We ran r2SCAN meta-GGA on Ge2 Ni3 Sr2 (Pmma) and found that its mean Bader effective charge Q_B of Sr is 1.29 e, its mean Bader effective charge Q_B of Ni is -0.37 e and its mean Bader effective charge Q_B of Ge is -0.74 e.
We ran r2SCAN meta-GGA on FePt5Sb (P4/mmm) and found that its unsigned on-site spin magnetic moment (Fe, w/ SOC) is 3.60 μB and its unsigned on-site spin magnetic moment (Pt, w/ SOC) is 0.18 μB.